At the rev-vdW-DF2 level, SiHF(ads) → SiH(ads) + F(ads) on Ti₅Si₃(0001) with mixed Si/Ti termination (remark: this method missed its lab check; the program warned about an electronic state; the barrier may be too low, as DFT didn't follow the whole path) shows a barrier height from the adsorbed reactant to the transition state of 0.18 eV.
According to r²SCAN+rVV10, a single Cr adatom on bare β-Mo2N(001) (remark: this method missed its lab check on metal adatoms; the slab's magnetism may be an artefact) has an atomic adsorption energy with respect to the isolated atom (negative means binding) of -2.389 eV.
At the r2SCAN level, the Si self-interstitial in 3C-carborundum [F-43m, no. 216] (3C polytype, charge +4, Td symmetry, atom: the defect's Si, with 4 C and 6 Si as neighbours) shows a largest wavenumber from the one-atom partial Hessian (rest of the lattice frozen) of 561 1/cm, a middle principal Einstein frequency of the atom with the rest of the lattice held fixed of 561 1/cm and a lowest principal Einstein frequency of the atom with the rest of the lattice held fixed of 559 1/cm.
At the r²SCAN with HSE06 band edges + a polaron self-interaction correction level, Cd incorporated on the Mg sublattice in magnesium aluminium oxide spinel (remark: may be too deep; the host's gap may be too narrow) shows a trap level Et − Ev (1+/0) of 0.88 eV and a trap depth Ec − Et (1+/0) of 6.30 eV.
At the binary-encounter-Bethe (BEB) theory on G0W0 levels//ωB97X-D3(BJ) level, gaseous TaClBr4 (name: tetrabromochlorotantalum) (remark: not checked against measurements) shows a maximum total EI cross section of 24.9 Å² and a position of the maximum in the electron ionisation cross-section of 62 eV.
According to r²SCAN+rVV10 with PBEsol's Born charges and ε∞, BaTiO₃ in the perovskite structure with 2 Y and 2 Al substituting for Ba and Ti, respectively, per 8 f.u. (one quasi-random cell, stress-free, space group Cm, pseudocubic axes a ≤ b ≤ c, single domain at 0 K and fixed strain) (remark: this method missed its lab check; the cell is polar, so this may be a frozen ferroelectric's response) has a dielectric constant along b between fields of ±1 MV/cm of 90.5, an induced polarization along b at 1 MV/cm (stiffer sense) of 6.88 μC cm⁻², a charged energy density for a b-axis field of 1 MV/cm with the dielectrically stiffer polarity of 3.25 J/cm³, an induced polarization along b at 1 MV/cm for the field polarity with the larger response of 8.98 μC cm⁻² and a stored energy density ∫E dP from 0 to 1 MV/cm along b, on the softer side of the P–E curve of 4.44 J/cm³.
At the r²SCAN-D4//ωB97X-D3(BJ) (ωB97X-V for some structures) level, the product complex of the gas-phase oxygen transfer Ru(cymene) + N2O → RuO(cymene) + N2 (triplet; cymene: p-cymene) (remark: not checked against measurements) shows a relative enthalpy ΔH at 298 K (isolated reactants taken as zero) of -338.7 kJ mol⁻¹.
According to PBEsol + harmonic transition-state theory on rescaled r²SCAN geometries and vibrations, C hopping between interstitial positions in trimolybdenum silicide [Pm-3n, no. 223] (under 1 bar each of CH4 and H2, as if the solution stayed dilute and no compound formed) (remark: not checked against measurements) has a log₁₀ of the permeability Φ (atoms m⁻¹ s⁻¹) at 100 °C of -36.1, a log₁₀ of the permeability Φ (atoms m⁻¹ s⁻¹) at 400 °C of -7.5 and a log₁₀ of the permeability Φ (atoms m⁻¹ s⁻¹) at 800 °C of 6.0.
At the RPBE on rescaled r²SCAN geometries level, an unsupported Ø 0.77 nm nanowire with [100] axial orientation, made of diplatinum silicide [I4/mmm, no. 139] (12 atoms per repeat, as Pt8Si4) (remark: not checked against measurements) shows an E − E_bulk per atom at 0 K of 0.783 eV/atom and an excess energy per unit nominal surface area at 0 K of 1.53 J m⁻².
According to DD-PBE0 on HSE06 geometries, Au on Si's site next to Se on Si's site in diamond cubic Si [Fd-3m] (charge +2, spin 1/2, about Cs symmetry) has a spin population summed over all Au atoms of 0.16 electrons, a spin population summed over all Se atoms of 0.01 electrons and a spin population summed over all Si atoms of 0.83 electrons.
At the rev-vdW-DF2 level, CH₃CH₂I adsorbed on Ru(0001) precovered with p-cymene at 0.6 molecules per nm² (1.59 nm² cell, cymene: p-cymene) shows a closest I(ads)–Ru(surf) contact of 2.69 angstrom, an internal C-H bond length of the adsorbate of 1.10 angstrom, a d(C–C) in the adsorbate of 1.50 angstrom and an internal C-I bond length of the adsorbate of 2.29 angstrom.
According to r²SCAN-D4//ωB97X-D3(BJ), the pre-reaction complex of the gas-phase protolysis GeCl(OH)₃ + H₂O → Ge(OH)₄ + HCl (singlet) (remark: not checked against measurements) has a relative enthalpy ΔH at 298 K (isolated reactants taken as zero) of -34.2 kJ mol⁻¹.
At the DD-r²SCAN level, interstitial B in quartz (silicon(IV) oxide) [P3₂21, no. 154] (net spin 1 μB at charge 0 and 0 μB at charge -1, in a metastable form at charge -1) (remark: one charge is never the lowest (negative U)) shows a trap level Et − Ev (0/1−) of 8.03 eV and a trap depth Ec − Et (0/1−) of 2.55 eV.
At the r2SCAN level, an O atom (bonded to 2 Ga and 1 Zn; 2.94 Å from the defect) at an O vacancy holding one H (charge -1; as H on metal; the missing O was bonded to 3 Ga; nearest metals Ga at 1.8 Å, Ga at 1.8 Å, Ga at 1.9 Å, Zn at 3.6 Å and Ga at 3.6 Å) in amorphous Ga-Zn-O with Ga:Zn = 5:1 (remark: not checked against measurements; a learned potential made the glass; metals trap two of the electrons; without the cell's charged background, about 0.2 eV higher per unit of positive charge; with the core hole its sign may differ) shows a ΔEB(O 1s, initial state) with respect to the pristine-film O average of -0.76 eV and an initial-state contribution to the O 1s binding energy shift, referenced to the same atom with no defect present of -0.27 eV.
According to ωB97M-V/SMD//B3LYP-D4, the wet-etch step in which aqueous HF₂⁻ breaks the Ge-H bond of SiGe (modeled as the cluster Ge(GeH₃)(SiH₃)₂-H) (3 further explicit waters, etchant at 1 mol/L, direct path with no adduct) (remark: this method missed its lab check) has a ΔG of the reactant complex vs. separated reactants (25 °C) of 30.0 kJ mol⁻¹, a ΔG‡ vs. separated reactants (Ge–F formation, Ge–H cleavage, H transfer, 25 °C) of 137.0 kJ mol⁻¹ and a product-complex free energy at 25 °C, referenced to the free reactants of 25.6 kJ mol⁻¹.
At the HSE06 level, C incorporated on the O sublattice in hexagonal lanthanum sesquioxide [P-3m1, no. 164] (net spin 2 μB at charge 0 and 1 μB at charge -1) (remark: such energies were too low in their lab check) shows a vertical luminescence energy for conduction-band electron capture, initial defect charge 0 of 1.48 eV and a vertical excitation energy from the defect level to the CBM, initial charge state -1 of 2.98 eV.